Calculated properties

RuCo2PtAl4, (11-20) film, about 8 Å thick ({110} on the underlying cubic axes), with Ge for the outermost Al / PBEsol / mean distance to the nearest neighbour 2.482 Å / height between the outermost atoms 6.693 Å / distance from a replaced site to the nearest atom of the rest of the film 2.507 Å
Sr3BiS4 (I4/mmm), (100) surface, 12.0 Å film / r²SCAN / work function 3.3 eV
In5Sn3 (P4/mmm), neutral In vacancy (site 3 of 3), 32-atom cell, Sn-rich / r²SCAN / formation energy 0.4 eV
orthorhombic MgH2OCl2 (Pnma, No. 62), selenium incorporated on the chlorine sublattice (4-fold site), with 6.25% selenium / DD-RSH-CAM / net spin moment of the cell 1 μB / largest spin moment on one atom 0.556 μB
orthorhombic Ti4SiN2 (Cmcm, No. 63), carbon incorporated on the nitrogen sublattice, 1 out of 12 / HSE06 / substitution energy 1.5 eV
Mg2SeI2, tellurium incorporated on the selenium sublattice in a sheet, 1 out of 7 / HSE06 / ionization potential 6.8 eV
hexagonal Sc4InBiN2(11-20) surface (P-6m2, No. 187), d_slab = 4.9 Å / r²SCAN / mean distance to the nearest neighbour 2.337 Å / distance between the film's outermost nuclei 4.372 Å / shortest distance between two atoms 2.034 Å
cubic caesium hexachloroosmate (Cs2OsCl6) (Fm-3m, No. 225), neutral osmium vacancy, cell size N_atoms = 36 / vdW-DF2 / density of states within about 0.4 eV of the Fermi level 0.727 states/eV per atom / spin polarisation near the Fermi level -14.34 % / net spin moment of the cell 7.562 μB / largest spin moment on one atom 1.788 μB
tetragonal TiAl2 (I4_1/amd, No. 141) / MS-PBEl / density of states within about 0.4 eV of the Fermi level 0.430 states/eV per atom
orthorhombic Ta4Nb3VW4Mo4 (Amm2, No. 38) / TM / density of states within about 0.4 eV of the Fermi level 0.763 states/eV per atom
CaLa2Se4 (P2/m), Bi substituting for Ca, 1 in 4 / BLYP / theoretical gap between filled and empty levels 0.000 eV
orthorhombic Ru2Ni3Al5(100) surface (Cmmm, No. 65), d_slab = 6.1 Å / PBEsol / density of states within about 0.2 eV of the Fermi level 0.706 states/eV per atom